Q: What does MACE-MPA-0 (machine-learned potential) give for Li substituting for Zn in YHfZn2 in P4/mmm (1 in 16)?
A: The substitution energy E_sub is 0.94 eV.

Q: What does PET-MAD-S 1.6 (machine-learned potential) give for Zr8C4N in No. 166?
A: The elastic tensor component C44 is 80.38 GPa, the Γ-point frequency of the computational cell's topmost phonon branch is 601.5 cm^-1, the Poisson's ratio from the Hill-averaged bulk and shear moduli is 0.217, the aggregate compressional wave velocity V_P is 6.391 km s⁻¹, the polycrystalline transverse sound velocity is 3.841 km s⁻¹ and the Debye temperature from elastic constants is 501.5 K.